Simulation summary

When Cs2In7Sb in P-4m2 is calculated with r2SCAN+rVV10, the G-modulus is 13 GPa and the tensile modulus is 34 GPa.

We ran r2SCAN+U on CaLaCrTiO6 in No. 7 and found that its G-modulus is 103 GPa and its tensile modulus is 262 GPa.

When Mo3S7Cl4 in No. 14 is calculated with r2SCAN+rVV10, the G-modulus is 8 GPa and the tensile modulus is 22 GPa.

When ThIr2Si2 in P4/nmm is calculated with r2SCAN, the G-modulus is 92 GPa and the tensile modulus is 241 GPa.

We ran r2SCAN on Hf4ZrN6 in No. 63 and found that its G-modulus is 127 GPa and its tensile modulus is 325 GPa.

When P4O7S in P-1 is calculated with r2SCAN, the G-modulus is 4 GPa and the tensile modulus is 10 GPa.

We ran r2SCAN on PdAg in No. 129 and found that its G-modulus is 45 GPa and its tensile modulus is 122 GPa.

When Gd5N in C2/m is calculated with r2SCAN+rVV10, the G-modulus is 25 GPa and the tensile modulus is 64 GPa.

We ran r2SCAN on Li2CaTiO4 in No. 121 and found that its G-modulus is 37 GPa and its tensile modulus is 96 GPa.

When InAl2As3 in No. 9 is calculated with r2SCAN+rVV10, the G-modulus is 39 GPa and the tensile modulus is 98 GPa.

When Li5NiNb6O18 in No. 143 is calculated with r2SCAN, the G-modulus is 69 GPa and the tensile modulus is 177 GPa.

When MgIrB in No. 62 is calculated with r2SCAN+rVV10, the G-modulus is 85 GPa and the tensile modulus is 221 GPa.